According to r²SCAN+rVV10//rev-vdW-DF2, the reaction Al(CH3CH(CH2)CH3)2(Me-amd)* → Al(CH3CH(CH2)CH3)2* + Me-amd* on Al/Cu-terminated η2-CuAl(001) (axes b < c < a) (Me-amd: N,N'-dimethylacetamidinate) (remark: the same calculation in rev-vdW-DF2 missed its lab check; no saddle, as the path falls straight to the products; the top lies below the separated reactants or products) has a proposed-path barrier height above the adsorbed initial state of -0.08 eV and an apparent barrier along the proposed path, referenced to the gas-phase reactant of -2.17 eV.